Computed values

When K2SrSnBr6 (No. 146) is calculated with PBEsol+D3(BJ) (remark: doubtful: it includes the strain energy of another functional's geometry), the formation energy is -1.90 eV/atom.

We ran PET-OMat-S (machine-learned potential) on Mn-site Ag (Ag_Mn) (5-fold site) in Mn3N2 (No. 139) (1 out of 24) and found that its substitution energy is 2.50 eV.

When a neutral Ga monovacancy (V_Ga) (site 7 of 7) in Ga7P3AsSb3 (No. 8) (cell size N_atoms = 42) is calculated with N12, the calculated gap between filled and empty levels is 0.000 eV.

We ran HSE06 on Cu-site Ag (Ag_Cu) in L12 AuCu3 (No. 221) (1 out of 24) and found that its substitution energy is 0.30 eV.

When neutral Fe on the Ge site (Fe_Ge) in La2Fe2GeSi (No. 99) (24-site supercell, all Δμ = 0 relative to the elemental phases) is calculated with r2SCAN (remark: doubtful: the cells may be in different spin or electronic states, so their differences needn't come from the stated change), the formation energy is 0.78 eV.

When a neutral La monovacancy (V_La) in La2AsSe (No. 141) (32-site supercell, all Δμ = 0 relative to the elemental phases) is calculated with PBEsol, the formation energy is 3.75 eV.

We ran SevenNet-l3i5 (machine-learned potential) on Sr5LuO12 (No. 1) (pair arrangement: intermediate) (remark: doubtful: the cells may differ in a second way, such as a distortion that only some of them made, so their differences needn't come from the stated change) and found that its interaction energy of the pair (negative for attraction) is -0.572 eV.

We ran MACE-MPA-0 (machine-learned potential) on Mn2GaGe (No. 107) and found that its bulk modulus is 105 GPa.